1. α-cristobalite SiO<sub>2</sub>(101) surface with 4.9 single silanol groups per nm², band of the O-H stretch of weakly hydrogen-bonded OH bonded to Si (the lower in wavenumber of 2 such; 4 modes per cell) at the reacting site before the step O-H* + HfCp2Cl2 → O-Hf(C5H5)2Cl* + HCl, simulation cell of 1.6 nm²: PBEsol (remark: not checked against measurements; rough, from few k-points) sum of the two in-plane components of the infrared intensity per cell 2100 km/mol
2. Zr atom inserted into amorphous Hf<sub>41</sub>Si<sub>11</sub>N<sub>48</sub>, seeded in the largest open-volume sites and relaxed, site-averaged: RPBE on r2SCAN geometries (remark: not checked against measurements; a learned potential made the glass) solution energy relative to bulk Zr 0.16 eV
3. NbOI<sub>2</sub>-structured monolayer TaOBr<sub>2</sub>, undisplaced configuration, polar-phase lattice constants: r²SCAN (remark: not checked against measurements; it has no polar well) total energy minus that of the polar form 0.0 meV per 8-atom cell
4. Al<sub>0.25</sub>Ga<sub>0.75</sub>N(0001)–Al<sub>2</sub>O<sub>3</sub> interface structure, Ga atom (bonded to 4 N at 1.86 to 2.00 Å; 1.9 Å from the defect's centre; 1.6 Å into the Al0.25Ga0.75N from the interface at the N face (000-1) of Al0.25Ga0.75N) at an N dangling bond (backed by three Ga) (charge -1; 1.0 Å into the Al0.25Ga0.75N from the interface at the N face (000-1) of Al0.25Ga0.75N) in a stack: HSE06 ΔSCF (remark: atoms' shifts narrowly missed their lab check; one small model of the interface; the glass has partly ordered) Ga 2p binding energy shift with respect to the same atom without the defect -0.95 eV
5. acid attack by aqueous H<sub>3</sub>O⁺ on the silicon nitride model cluster Si(OH)<sub>3</sub>-NHSiH<sub>3</sub> with hydrolysis of its Si–N bond, 1 M etchant, 2 more waters treated explicitly, associative channel: ωB97M-V/C-PCM//B3LYP-D4 (remark: this method missed its lab check; the change with temperature is unreliable; ωB97M-V's Si-N barriers are far below those from measured etch rates) log10 of the per-bond transition state theory rate in s⁻¹ at 80 °C in 1 M etchant 6.2, log10 of the per-bond transition state theory rate in s⁻¹ at 160 °C in 1 M etchant 5.8
6. amorphous In-Ga-Zn oxide (In:Ga:Zn = 1:2:1), O atom (bonded to 2 In and 2 Zn at 1.96 to 2.10 Å), defect-free, quenched sample 6: r2SCAN with semicore states (remark: such values missed their lab check; a learned potential made the glass) ¹⁷O C_Q -2.13 MHz
7. orthorhombic YPtGe<sub>2</sub> (space group Immm), r2SCAN-relaxed structure, a < b < c: PBEsol v<sub>F</sub> (Fermi-surface average) 5.66 ×10⁵ m/s
8. InAlP2 (P-4m2) with Ge on 1.56% of the P sites (3.4×10²⁰ cm⁻³), ordered alloy, periodic array of neutral dopants, at the undoped r2SCAN lattice, no spin-orbit coupling: LAK on r2SCAN geometries (remark: not checked against measurements) impurity scattering potential for holes (rms matrix element times cell volume) at q = 0.48 Å⁻¹ and 0.17 eV from the valence band edge 220 eV Å³
9. the gas-phase ion-pair formation e⁻ + Pt(CO)3(CNMe) → Pt(CO)3⁺ + CNMe⁻ (as loosely held pieces) + e⁻, CNMe: methyl isocyanide: PBE0-D3(BJ)//ωB97X-D3(BJ) (remark: not checked against measurements) 0 K thermochemical limit for the reaction 9.83 eV
10. bimolecular metathesis of gaseous SiH(CH<sub>3</sub>)<sub>2</sub>(N(CH<sub>3</sub>)<sub>2</sub>) and SiH<sub>4</sub> to gaseous SiH<sub>2</sub>(CH<sub>3</sub>)(N(CH<sub>3</sub>)<sub>2</sub>) and SiH<sub>3</sub>CH<sub>3</sub>: transition-state theory with Eckart tunneling on ωB97M-V//ωB97X-D3(BJ) (remark: not checked against measurements) base-10 logarithm of the high-pressure-limit probability of reaction per collision at 100 °C -42.0, base-10 logarithm of the high-pressure-limit probability of reaction per collision at 200 °C -34.3, base-10 logarithm of the high-pressure-limit probability of reaction per collision at 300 °C -29.3, base-10 logarithm of the high-pressure-limit probability of reaction per collision at 400 °C -25.7
11. reaction Ta(N(CH3)2)5(NH)* + H* → Ta(N(CH3)2)4(NH)* + HN(CH3)2* on N-terminated ε-TaN(10-11): rev-vdW-DF2 Ta–N distance in the transition state, breaking bond 3.12 Å, d(N–H) at the transition state for the incipient bond 1.38 Å, ν<sub>imag</sub> of the transition state (magnitude, slab frozen) 1141 cm⁻¹, total net Bader charge of the adsorbed species in the TS geometry -1.11 e, ZPE correction to the forward barrier -0.07 eV
12. N at the Σ7 (321)[-111] symmetric tilt grain boundary in fcc Cu, 1.05 solute atoms per nm²: r²SCAN (remark: this method missed its lab check) solute segregation energy from its most stable site in bulk Cu to the most favourable segregation site (negative for exothermic segregation) -0.58 eV